DFT results

Compound & Symmetry & Case & Functional & Remark & Result \\
\hline
Sr12SiGe3O4 & Pm & - & r²SCAN & - & volumetric mass density 4.369 g/cm³; average nearest-neighbor distance ⟨dNN⟩ 2.691 Å; cell parameter a 7.138 Å; b-axis lattice constant 10.12 Å; c-axis length 7.162 Å; cell angle beta (conventional cell) 90.00 ° \\
YNi2Al2 (100) & I4/mmm & 5.9 Å thick film & HSE & - & calculated E_gap 0.00 eV \\
Mg2ZnTe3 & Cc & - & HSE & - & smallest interatomic separation 2.672 Å \\
GeO & - & isolated sheet & r²SCAN & - & valence band maximum below the vacuum level 6.06 eV \\
HfIrAl2 & Cmcm & - & HSEsol & - & near-Fermi-level density of states (DOS, window half-width ≈ 0.4 eV) 0.344 states/eV per atom \\
Sc3BiS6 & P2_1/m & - & SCAN & doubtful: it includes the strain energy of another functional's geometry & enthalpy of formation -1.70 eV per atom \\
Ba2LuTaO6 & Fm-3m & W substituting for Ta (WTa), sublattice concentration 1/4 & LDA & doubtful: it includes the strain energy of another functional's geometry & energy of substitution 3.31 eV \\
Sc2NbZn & P4/mmm & - & HSE & - & near-Fermi-level density of states (DOS, window half-width ≈ 0.4 eV) 0.626 states/eV per atom \\
Ag7Cu3 & P4/mmm & - & r²SCAN & - & enthalpy of formation 0.04 eV per atom \\
Sr2RhPtN & P4/mmm & C substituting for N (CN), sublattice concentration 1/6 & MS-PBEl & - & near-Fermi-level density of states (DOS, window half-width ≈ 0.4 eV) 0.425 states/eV per atom \\
K2CdSnS4 & I-4 & (100) surface, 10.9 Å film & HSE & - & surface energy 0.24 J/m² \\
La5B2N4O2 & P-1 & neutral O vacancy (VO), 26-atom supercell, referenced to the pure elements & MACE-MPA-0 (machine-learned potential) & - & defect formation enthalpy ΔHf 6.34 eV \\
Fe3Pd5 & P4/mmm & (110) surface, 3.8 Å film & GGA-PBEsol & - & workfunction 4.88 eV \\
MoNi7 & P-6m2 & neutral Ni vacancy (site 3 of 3), 24-atom cell & r²SCAN & - & near-Fermi-level density of states (DOS, window half-width ≈ 0.4 eV) 1.388 states/eV per atom \\
Ag3CuIn3 & P6_3/mmc & - & r²SCAN+D3(BJ)-ATM & doubtful & near-Fermi-level density of states (DOS, window half-width ≈ 0.4 eV) 0.308 states/eV per atom \\
In2CrTeO8 (010) & Cmmm & 3.4 Å thick film & HSE & - & calculated E_gap 1.71 eV \\